Calculations on NpO6TiTl [P312, no. 149] with r2SCAN yield a hole effective mass mh* in the (001) plane of 10 mₑ and an effective mass of holes in the c direction of 1.4 mₑ.
Calculations on Au3PdSr4 [Pmm2, no. 25] with r2SCAN yield an E_form of -0.77 eV/atom.
Calculations on K2Cd3Br8 [C2/m] with r²SCAN+rVV10 yield a volume of 32.9 Å³/atom.
Calculations on Au8Hf [I4/mmm, no. 139] with r2SCAN yield a DOS(EF) (with SOC) of 0.41 per eV per atom.